Calculated properties

DD-PBE0 on HSE06 geometries gives the Ba_Zr defect in monoclinic ZrO2 (charge -1, spin 1/2, about C1 symmetry, nucleus: Zr with 7 O at 2.02 to 2.35 Å, 2.14 Å from the atom with the most spin) (remark: this charge is never the stable one; the isotropic part is numerically unsure by about 3 MHz; the isotropic part lacks core polarization) an isotropic ⁹¹Zr hyperfine coupling a of 0.46 MHz.
r2SCAN on HSE06 geometries gives F on O's site next to W on Hf's site in HfZrO4 (space group Pc) (polar orthorhombic phase, Hf and Zr in alternate (001) planes, charge -1, spin 1, on the O site with 2 Hf and 1 Zr at a mean 2.11 Å, about C1 symmetry, nucleus: Zr with 7 O at 2.07 to 2.34 Å and 1 W at 2.81 Å, 2.81 Å from the atom with the most spin) (remark: hardly checked against measurements for such a metal; the isotropic part is numerically unsure by about 3 MHz; the isotropic part lacks core polarization; in a test radical the isotropic part was over 25% off the all-electron value) an isotropic ⁹¹Zr hyperfine coupling a of 3.25 MHz.